Co2NZr6 in P21/c | r2SCAN | mass per unit volume: 6.94 g/cc | formation energy with respect to competing phases: 39 meV/atom | cohesion energy: 5.94 eV per atom | total density of states (TDOS) at EF: 0.75 per eV per atom
HgLu2O4 in Fd-3m | r2SCAN | mass per unit volume: 9.72 g/cc | formation energy with respect to competing phases: 85 meV/atom | cohesion energy: 5.71 eV per atom
Ga2LiZr in P4/mmm | r2SCAN | mass per unit volume: 5.91 g/cc | formation energy with respect to competing phases: 31 meV/atom | cohesion energy: 3.76 eV per atom | total density of states (TDOS) at EF: 0.25 per eV per atom
GaTi6Zn in Pmm2 | r2SCAN | mass per unit volume: 5.31 g/cc | formation energy with respect to competing phases: 109 meV/atom | cohesion energy: 4.18 eV per atom | total density of states (TDOS) at EF: 0.78 per eV per atom
spinel N4Sn3 in Fd-3m | r2SCAN | mass per unit volume: 7.42 g/cc | formation energy with respect to competing phases: 89 meV/atom | cohesion energy: 4.05 eV per atom; vs observed: density 7.42 g/cm³ (γ, spinel)
BaO2Zn in P3121 | r2SCAN | mass per unit volume: 5.79 g/cc | formation energy with respect to competing phases: -11 meV/atom | cohesion energy: 4.54 eV per atom
Cu5Pd2 in C2/c | r2SCAN | mass per unit volume: 10.04 g/cc | formation energy with respect to competing phases: 25 meV/atom | cohesion energy: 4.03 eV per atom | total density of states (TDOS) at EF: 0.31 per eV per atom
Pt in Pm-3m, spin-unpolarized | r2SCAN | mass per unit volume: 20.82 g/cc | cohesion energy: 5.66 eV per atom | total density of states (TDOS) at EF: 1.668 per eV per atom; vs observed: Pt (Fm-3m): cohesive energy 565.7 kJ/mol; Pt (cubic, Fm-3m): density 21450 kg/m³ (293 K)
GaO6Y3 in Cmc21 | r2SCAN | mass per unit volume: 5.41 g/cc | formation energy with respect to competing phases: 2 meV/atom | cohesion energy: 6.65 eV per atom
Fe4Ni15Si in P4/mmm | r2SCAN | mass per unit volume: 8.73 g/cc | formation energy with respect to competing phases: 9 meV/atom | cohesion energy: 4.84 eV per atom | total density of states (TDOS) at EF: 0.62 per eV per atom
FeMnO6Y2 in P21/c | r2SCAN+U | mass per unit volume: 5.65 g/cc | formation energy with respect to competing phases: 20 meV/atom
InLa2N in Cmcm | r2SCAN | mass per unit volume: 6.91 g/cc | formation energy with respect to competing phases: 45 meV/atom | cohesion energy: 4.83 eV per atom | total density of states (TDOS) at EF: 0.56 per eV per atom
cubic BaO3Pu | r2SCAN | mass per unit volume: 8.41 g/cc | formation energy with respect to competing phases: 46 meV/atom | cohesion energy: 6.05 eV per atom; vs observed: density 8.52 g/cm³ (cubic)
BeSiSb2 in I-42d | r2SCAN+rVV10 | mass per unit volume: 4.79 g/cc | formation energy with respect to competing phases: 39 meV/atom | cohesion energy: 3.53 eV per atom
rock-salt DySe | r2SCAN | mass per unit volume: 8.52 g/cc | formation energy with respect to competing phases: -31 meV/atom | total density of states (TDOS) at EF: 0.47 per eV per atom
Zn16Ti16O47Te in P1, no spin | r2SCANh | mass per unit volume: 5.30 g/cc
Mo3Si3W2 in Ibam | r2SCAN | mass per unit volume: 10.79 g/cc | formation energy with respect to competing phases: 18 meV/atom | cohesion energy: 6.16 eV per atom | total density of states (TDOS) at EF: 0.47 per eV per atom
LaCoO3 in C2/c | r2SCAN+U | mass per unit volume: 6.88 g/cc; vs observed: LaCoO3 (R-3c): density 7280 kg/m³ (298 K, from lattice constants)
CrCuP2Se6 in C2/c | r2SCAN+rVV10 | mass per unit volume: 4.88 g/cc | formation energy with respect to competing phases: -18 meV/atom | cohesion energy: 3.45 eV per atom
CuHf4N3 in R-3m | r2SCAN | mass per unit volume: 12.91 g/cc | formation energy with respect to competing phases: 85 meV/atom | cohesion energy: 6.88 eV per atom | total density of states (TDOS) at EF: 0.25 per eV per atom
Ag2LaMg3 in P6/mmm | r2SCAN | mass per unit volume: 5.09 g/cc | formation energy with respect to competing phases: -2 meV/atom | cohesion energy: 2.70 eV per atom | total density of states (TDOS) at EF: 0.63 per eV per atom
As2Ni3O8 in Cmce | r2SCAN+U | mass per unit volume: 5.52 g/cc | formation energy with respect to competing phases: -25 meV/atom; vs observed: As2Ni3O8 (xanthiosite, P21/c): density 5.388 g/cm³ (calculated from X-ray cell)
shandite-type Pb2Pd3Se2 | r2SCAN | mass per unit volume: 9.73 g/cc | formation energy with respect to competing phases: 6 meV/atom | cohesion energy: 3.74 eV per atom | total density of states (TDOS) at EF: 0.38 per eV per atom; vs observed: Pb2Pd3Se2 (phase not stated): density 9.89 g/cm³ (directly measured, not X-ray)
GeMn2V in Fm-3m | r2SCAN+rVV10 | mass per unit volume: 7.05 g/cc | formation energy with respect to competing phases: -1 meV/atom | cohesion energy: 4.24 eV per atom | total density of states (TDOS) at EF: 0.26 per eV per atom